Task: estimate the PBEsol on rescaled r²SCAN geometries result for an extra He atom in amorphous Ti35Al15N50 (in one cell, at the most stable site, with nearby atoms N 2.40, N 2.44, N 2.47, Al 2.51, N 2.64, Al 2.73, N 2.73, Al 2.86, Ti 2.92, Ti 2.94, Ti 2.97, Ti 2.98, Ti 3.17, Ti 3.47, Ti 3.69 Å away, without zero-point energy) (remark: not checked against measurements; the glass itself settled at a site, which makes this unsure; a learned potential made the glass).
Answer: solution energy at the most stable site (per atom, from He gas) 0.58 eV